Q: What does r2SCAN meta-GGA give for Cr diffusing by the vacancy mechanism in hexagonal titanium diboride (P6/mmm) (substitutional on the Ti site, paired with V_Ti) (remark: not checked against measurements; activation energies built on it missed their lab check)?
A: The activation energy for migration within the (001) plane is 5.80 eV, the upper bound on the migration barrier for three-dimensional diffusion is 8.83 eV and the E_saddle,max (solute hops) − E_min (solute–vacancy pair) is 4.71 eV.

Q: What does PBEsol on r²SCAN geometries give for Bi diffusing by the vacancy mechanism in hexagonal tantalum(III) nitride (P-6m2) (substitutional on the N site, paired with V_N) (remark: not checked against measurements; a structure wasn't relaxed in its final electronic state; activation energies built on it missed their lab check)?
A: The activation energy for migration within the (001) plane is 4.26 eV, the upper bound on the migration barrier for three-dimensional diffusion is 5.81 eV and the E_saddle,max (solute hops) − E_min (solute–vacancy pair) is 3.62 eV.

Q: What does optB86b-vdW on r²SCAN geometries give for Co interstitial migration in cubic zirconium(IV) carbide (Fm-3m) (remark: not checked against measurements)?
A: The migration barrier in all three dimensions is 0.58 eV and the solution energy at the highest saddle point, relative to bulk Co is 5.72 eV.

Q: What does RPBE on r²SCAN geometries give for Mo interstitial migration in cubic ruthenium monosilicide (Pm-3m) (remark: not checked against measurements; a lower path may be missing)?
A: The migration barrier in all three dimensions is 1.13 eV, the solution energy at the highest saddle point, relative to bulk Mo is 8.27 eV and the Em for the direct interstitial mechanism, solute never residing on a host site is 0.41 eV.

Task: estimate the PBEsol on r²SCAN geometries result for Ca migration by the vacancy mechanism in Ta2C (P-3m1) (on Ta's site, paired with a vacancy of Ta) (remark: not checked against measurements; activation energies built on it missed their lab check).
Answer: activation energy for migration within the (001) plane 4.30 eV, upper bound on the migration barrier for three-dimensional diffusion 6.67 eV and E_saddle,max (solute hops) − E_min (solute–vacancy pair) 2.95 eV

Task: estimate the optB86b-vdW on r²SCAN geometries result for Nb migration by the interstitial mechanism in Mo3Si (Pm-3n) (remark: not checked against measurements).
Answer: migration barrier in all three dimensions 1.55 eV, solution energy at the highest saddle point, relative to bulk Nb 8.54 eV, energy of the true interstitial relative to the lowest-energy configuration, in which it occupies a host site 1.03 eV and Em for the direct interstitial mechanism, solute never residing on a host site 0.98 eV

Task: estimate the DFT (PBEsol) result for diffusion of the pair of substitutional Cl and a vacancy on Sc sites in bulk L12 Al3Sc (remark: not checked against measurements; a path might leave an antisite behind).
Answer: barrier to migration 2.56 eV

Q: What does PBEsol on r²SCAN geometries give for Mn diffusing by the vacancy mechanism in orthorhombic zirconium disilicide (Cmcm) (on Zr's site, paired with a Zr vacancy, axes c < a < b) (remark: not checked against measurements; activation energies built on it missed their lab check)?
A: The Em along [100] is 3.99 eV, the in-plane (010) migration barrier, upper bound is 4.24 eV, the upper bound on the migration barrier for three-dimensional diffusion is 5.47 eV and the E_saddle,max (solute hops) − E_min (solute–vacancy pair) is 2.48 eV.

Task: estimate the RPBE on r²SCAN geometries result for Fe diffusing by the vacancy mechanism in hexagonal titanium (P63/mmc) (substitutional on the Ti site, paired with V_Ti) (remark: not checked against measurements; a lower path may be missing).
Answer: activation energy for migration within the (001) plane 0.63 eV and E_saddle,max (solute hops) − E_min (solute–vacancy pair) 0.63 eV

Q: What does DFT (PBEsol) give for diffusion of the pair of substitutional Ru and a vacancy on Al sites along the coincidence interface of Al3Sc(111) with O-terminated α-quartz SiO2(0001) (lattices matched 3:4 by surface cells, in-plane rotation 30°, SiO2 lattice strained to fit by 1.7% and 1.7%) (remark: the same calculation in r2SCAN missed its lab check; an idealized interface; a lower structure may exist)?
A: The Em along [10-1] is 1.96 eV, the Em along [-12-1] is 1.96 eV, the migration barrier along the easiest direction, referenced to bulk is -0.05 eV and the migration barrier in the easiest direction minus the bulk's, plus the segregation energy is -2.07 eV.

Q: What does DFT (PBEsol) give for diffusion of the pair of substitutional S and a vacancy on Si sites along the coincidence interface of C54 TiSi2(001) with N-terminated wurtzite AlN(000-1) (lattice-matched with 4:9 surface cells at a relative rotation of 0.1°, AlN lattice strained 2.5% and 1.9%, lattice parameters ordered a < b < c) (remark: the same calculation in r2SCAN missed its lab check; an idealized interface)?
A: The Em along [110] is 2.31 eV, the Em (in-plane, ⊥ [110]) is 2.31 eV, the migration barrier along the easiest direction, referenced to bulk is 1.33 eV and the migration barrier in the easiest direction minus the bulk's, plus the segregation energy is -0.75 eV.

Task: estimate the PBEsol on r²SCAN geometries result for Au interstitial migration in hexagonal Ti2AlC (P63/mmc) (remark: not checked against measurements).
Answer: activation energy for migration within the (001) plane 0.28 eV, upper bound on the migration barrier for three-dimensional diffusion 8.57 eV and solution energy at the highest saddle point, relative to bulk Au 0.45 eV

Task: estimate the PBEsol on r²SCAN geometries result for Ta diffusing by the vacancy mechanism in cubic ruthenium monoaluminide (Pm-3m) (starting from Ta_Ru + V_Ru, lowest-energy pair with Ta moved to the Al site) (remark: not checked against measurements; an upper bound; activation energies built on it missed their lab check).
Answer: migration barrier in all three dimensions 2.86 eV and E_saddle,max (solute hops) − E_min (solute–vacancy pair) 2.15 eV

Task: estimate the RPBE on r²SCAN geometries result for Mg interstitial migration in hexagonal pentatitanium trisilicide (P63/mcm) (remark: not checked against measurements).
Answer: Em along [001] 1.05 eV, upper bound on the migration barrier for three-dimensional diffusion 3.40 eV and solution energy at the highest saddle point, relative to bulk Mg 3.73 eV

Task: estimate the RPBE result for diffusion of the pair of substitutional Cl and a vacancy on Al sites along the Σ5 (310)[001] symmetric tilt grain boundary in CsCl-type IrAl (remark: not checked against measurements).
Answer: Em along [001] 1.81 eV, Em along [1-30] 5.04 eV, migration barrier along the easiest direction, referenced to bulk -0.35 eV and migration barrier in the easiest direction minus the bulk's, plus the segregation energy -2.38 eV

Task: estimate the RPBE on r²SCAN geometries result for Ni diffusing by the vacancy mechanism in hexagonal dipalladium silicide (P-62m) (substitutional on the Pd site, paired with V_Pd) (remark: not checked against measurements; activation energies built on it missed their lab check).
Answer: Em along [001] 1.02 eV, upper bound on the migration barrier for three-dimensional diffusion 1.25 eV and E_saddle,max (solute hops) − E_min (solute–vacancy pair) 1.01 eV

Q: What does r2SCAN meta-GGA give for Bi diffusing by the vacancy mechanism in cubic columbium (Im-3m) (substitutional on the Nb site, paired with V_Nb) (remark: not checked against measurements)?
A: The migration barrier in all three dimensions is 0.92 eV, the E_saddle,max (solute hops) − E_min (solute–vacancy pair) is 0.58 eV and the solute–vacancy binding enthalpy at 0 K (positive when the pair is bound) is 0.50 eV.

Task: estimate the optB86b-vdW on r²SCAN geometries result for Na migration by the interstitial mechanism in W2C (P-31m) (remark: not checked against measurements).
Answer: activation energy for migration within the (001) plane 1.48 eV, migration barrier in all three dimensions 2.91 eV and solution energy at the highest saddle point, relative to bulk Na 7.64 eV

Q: What does RPBE on r²SCAN geometries give for Zr migration by the vacancy mechanism in Ru2Al3 (I4/mmm) (starting from Zr on Ru's site and a vacancy of Ru, whose lowest pair has Zr moved to Al's site) (remark: not checked against measurements; activation energies built on it missed their lab check)?
A: The activation energy for migration within the (001) plane is 2.75 eV, the upper bound on the migration barrier for three-dimensional diffusion is 6.22 eV and the E_saddle,max (solute hops) − E_min (solute–vacancy pair) is 2.75 eV.

Task: estimate the r2SCAN meta-GGA result for Au migration by the interstitial mechanism in rutile GeO2 (P42/mnm) (path: the lowest for long-range travel along one line, charge +1) (remark: not checked against measurements).
Answer: activation barrier for hopping 0.32 eV, pressure derivative of the migration barrier, dE_m/dP -2.0 Å^3, ∂Em/∂ε_biax in the (001) plane, tensile strain positive -13 meV/%, min. dE_m/dε over orientations (uniaxial stress ∥ [100], tensile ε > 0) -18 meV/% and largest (most positive) strain coefficient of the migration energy among orientations, under uniaxial tension along [100] 11 meV/%

Q: What does optB86b-vdW on r²SCAN geometries give for In migration by the interstitial mechanism in V2N (P-31m) (remark: not checked against measurements)?
A: The activation energy for migration within the (001) plane is 2.08 eV, the upper bound on the migration barrier for three-dimensional diffusion is 3.09 eV and the solution energy at the highest saddle point, relative to bulk In is 9.47 eV.

Task: estimate the optB86b-vdW on r²SCAN geometries result for Ni migration by the vacancy mechanism in NbSi2 (P6222) (on Si's site, paired with a vacancy of Si) (remark: not checked against measurements; activation energies built on it missed their lab check).
Answer: Em along [001] 0.71 eV, upper bound on the migration barrier for three-dimensional diffusion 0.95 eV and E_saddle,max (solute hops) − E_min (solute–vacancy pair) 0.71 eV

Task: estimate the optB86b-vdW on r²SCAN geometries result for Ge diffusing by the vacancy mechanism in hexagonal Ti2AlN (P63/mmc) (substitutional on the Al site, paired with V_Al) (remark: not checked against measurements; activation energies built on it missed their lab check).
Answer: activation energy for migration within the (001) plane 0.76 eV and E_saddle,max (solute hops) − E_min (solute–vacancy pair) 0.58 eV

Q: What does DFT (PBEsol) give for diffusion of the pair of substitutional B and a vacancy on Si sites along the Σ5 (310)[001] symmetric tilt grain boundary in fluorite NiSi2 (remark: not checked against measurements; a lower path may exist)?
A: The Em along [001] is 1.69 eV.